compound  system  functional  remark  infrared intensity (per cell, field normal to the surface) [km/mol]
hydroxylated (101) face of α-cristobalite SiO2 with 4.9 OH nm⁻² present as single silanols  band of the skeletal bend at N bonded to two C and Hf (mixed with the Hf-N stretch of N bonded to two C and Hf; one mode per cell) at the reacting site after the step Hf-O-H* + Hf(NMe2)4 → Hf-O-Hf(NMe2)3* + HNMe2 (earlier: HfCl4 binds at O-H and loses Cl as HCl, then H2O replaces the grafted group's Cl with OH, releasing HCl (three times)), cell area 1.6 nm²  r2SCAN+rVV10  not checked against measurements; the product may have lower forms  2.1